Calculated properties

silicon (100) surface, 2×1 dimer reconstruction, with one chlorine atom on each dimer atom, Mo(CO)6 adsorbed, 1.18 nm² periodic slab model by ωB97M-V//r²SCAN+rVV10 (remark: not checked against measurements) => molecular adsorption energy, E(surface + molecule) − E(surface) − E(molecule) -0.36 eV
H-covered 4H-SiC(0001) with bilayer steps, apart from the reacting sites, reaction CH3* → CH2* + H* (decomposition of an adsorbed fragment; the group's H moves to a surface C atom that is two bonds from its site) at two neighbouring atoms of a step's edge (C-CH3 and bare C), 2.62 nm² simulation cell by ωB97M-V//r²SCAN+rVV10 with a CCSD(T) cluster correction (remark: r2SCAN+rVV10 missed its lab check on barriers) => E_act 1.47 eV, reverse reaction barrier 1.76 eV